Calculated properties

GGA-PBEsol predicts that Ta$_{10}$AgAu (C2/m) has a density of states within about 0.4 eV of the Fermi level of 0.940 states/eV per atom.
PBEsol+SOC gives ordered Mo$_{0.5}$W$_{0.5}$Co$_{3}$ (Cmmm) a density of states within about 0.4 eV of the Fermi level of 1.119 states/eV per atom, a largest spin moment on one atom of 0.937 μB, a largest orbital moment on one atom, in size of 0.058 μB and an energy of mixing from MoCo3 and WCo3 in the I4/mmm structure of 0.016 meV/atom.
r²SCAN gives BaSrCu$_{2}$Cr$_{2}$As$_{4}$ (C222) a density of states within about 0.4 eV of the Fermi level of 0.379 states/eV per atom, a spin polarisation near the Fermi level of 93.83 %, a highest zone-centre vibration of the computed cell of 256.1 cm⁻¹, a largest spin moment on one atom of 3.206 μB and an energy of mixing from BaCuCrAs2 and SrCuCrAs2 in the I-4m2 structure of 5.245 meV/atom.
GGA-PBEsol gives CdCu$_{2}$O$_{3}$ (Pmmn) a density of states within about 0.4 eV of the Fermi level of 0.290 states/eV per atom and a highest zone-centre vibration of the computed cell of 575.1 cm⁻¹.
r²SCAN gives La6As2SbBi3 (C2/m) a density of states within about 0.4 eV of the Fermi level of 0.139 states/eV per atom.
GGA-PBEsol predicts that Cr$_{8}$Al$_{3}$B (P422) has a density of states within about 0.4 eV of the Fermi level of 0.950 states/eV per atom, a shear modulus (Hill average) of 73.32 GPa, a Young's modulus (Hill average) of 195.5 GPa, an elastic constant C11 of 267.2 GPa, an elastic constant C12 of 203.9 GPa and an elastic constant C13 of 118.2 GPa.
AM05 gives La2Zn3Hg3Si2 (C2) a density of states within about 0.4 eV of the Fermi level of 0.300 states/eV per atom.
r2SCAN+SOC gives VWGe$_{4}$ (C2/m) a density of states within about 0.4 eV of the Fermi level of 0.342 states/eV per atom.
optB88-vdW predicts that Hf$_{8}$Ir$_{2}$AgAu (I4/mmm) has a density of states within about 0.4 eV of the Fermi level of 0.595 states/eV per atom.
MS0 gives TaNb3P3N (Cm) a density of states within about 0.4 eV of the Fermi level of 0.180 states/eV per atom.
r²SCAN predicts that Rh$_{2}$SnPb$_{3}$ (Pn-3m) (remark: doubtful) has a density of states within about 0.4 eV of the Fermi level of 0.491 states/eV per atom and an energy of mixing from RhSn2 and RhPb2 in the Fm-3m structure of 24.36 meV/atom.
vdW-DF3-opt1 gives Ti$_{3}$MoSi$_{2}$ (Fmm2) a density of states within about 0.4 eV of the Fermi level of 0.748 states/eV per atom and an energy of mixing from Ti2Si and Mo2Si in the I4/mcm structure of -51.45 meV/atom.
r2SCAN+D3(BJ)+SOC predicts that MgHfZrIn (P2/m) has a density of states within about 0.4 eV of the Fermi level of 0.764 states/eV per atom.
HSE predicts that Zr$_{4}$Zn$_{3}$AgIn$_{4}$ (Imm2) has a density of states within about 0.4 eV of the Fermi level of 0.330 states/eV per atom.
DFT-LDA predicts that ordered AgBr$_{0.5}$I$_{1.5}$ (Pm) has a density of states within about 0.4 eV of the Fermi level of 0.575 states/eV per atom.
MS-PBEl predicts that Sc$_{4}$Ga$_{5}$Si$_{3}$ (Cm) has a density of states within about 0.4 eV of the Fermi level of 0.533 states/eV per atom.
vdW-DF3-opt1 gives Sn$_{2}$S$_{2}$SeTe (Pm) a density of states within about 0.4 eV of the Fermi level of 0.184 states/eV per atom.
AM05 gives ZrRu$_{6}$Si$_{4}$ (P-6m2) a density of states within about 0.4 eV of the Fermi level of 0.849 states/eV per atom.
HISS predicts that Ca3Pd6Sn2Pb (C2/m) has a density of states within about 0.4 eV of the Fermi level of 0.379 states/eV per atom and an energy of mixing from CaPd2Sn and CaPd2Pb in the R-3m structure of 2.135 meV/atom.
GAM predicts that Sr$_{2}$Pd$_{2}$Au$_{2}$Si$_{3}$Ge (C2) has a density of states within about 0.4 eV of the Fermi level of 0.431 states/eV per atom and an energy of mixing from SrPdAuSi2 and SrPdAuGe2 in the I-4m2 structure of 2.785 meV/atom.
r²SCAN gives Nb$_{6}$C$_{2}$N (P312) a density of states within about 0.4 eV of the Fermi level of 0.375 states/eV per atom, a highest zone-centre vibration of the computed cell of 641.1 cm⁻¹ and an energy of mixing from Nb2N and Nb2C in the P-31m structure of -12.54 meV/atom.
r2SCAN+SOC gives Lu$_{3}$ScIn$_{4}$ (I4/mmm) a density of states within about 0.4 eV of the Fermi level of 0.694 states/eV per atom and an energy of mixing from ScIn and LuIn in the P4/mmm structure of 5.309 meV/atom.
GGA-PBEsol predicts that Sc$_{3}$Ti$_{3}$Ru$_{2}$Al$_{4}$ (I4/mmm) has a density of states within about 0.4 eV of the Fermi level of 0.788 states/eV per atom, a shear modulus (Hill average) of 51.97 GPa, a Young's modulus (Hill average) of 136.2 GPa, a highest zone-centre vibration of the computed cell of 358.2 cm⁻¹, an energy of mixing from Sc3RuAl2 and Ti3RuAl2 in the P4/mmm structure of 19.52 meV/atom and a Poisson's ratio (Hill average) of 0.311.
r²SCAN gives beta-Nb2C (P-31m) a density of states within about 0.4 eV of the Fermi level of 0.447 states/eV per atom.
HSE predicts that Y$_{2}$ScPt$_{6}$Pd$_{3}$ (C2/m) (+0.75% (010) biaxial strain) has a density of states within about 0.4 eV of the Fermi level of 0.473 states/eV per atom, an energy relative to the unstrained cell of 1.782 meV/atom and a mean in-plane stress, positive in tension of 2.350 GPa.
HSEsol predicts that Ta$_{4}$CuAg$_{3}$Al$_{4}$ (P2/m) has a density of states within about 0.4 eV of the Fermi level of 0.387 states/eV per atom and an energy of mixing from TaCuAl and TaAgAl in the Imma structure of 3.560 meV/atom.
r²SCAN predicts that Ca$_{2}$ZnCdSi$_{2}$ (C2/m) has a density of states within about 0.4 eV of the Fermi level of 0.207 states/eV per atom and a highest zone-centre vibration of the computed cell of 323.4 cm⁻¹.
r²SCAN predicts that Ru$_{5}$Co (P4/mmm) has a density of states within about 0.4 eV of the Fermi level of 1.095 states/eV per atom and a highest zone-centre vibration of the computed cell of 257.7 cm⁻¹.
GGA-PBEsol predicts that Ag$_{3}$CuIn$_{2}$ (Pm) (remark: doubtful) has a density of states within about 0.4 eV of the Fermi level of 0.255 states/eV per atom.
DFT-LDA gives Ta$_{3}$Co$_{3}$Rh$_{2}$ (Amm2) a density of states within about 0.4 eV of the Fermi level of 0.885 states/eV per atom.
HISS gives Pb$_{3}$HgSn$_{2}$Te$_{6}$ (Amm2) a density of states within about 0.4 eV of the Fermi level of 0.136 states/eV per atom.
r²SCAN predicts that CaNbO$_{3}$ (R-3c) has a density of states within about 0.4 eV of the Fermi level of 0.329 states/eV per atom.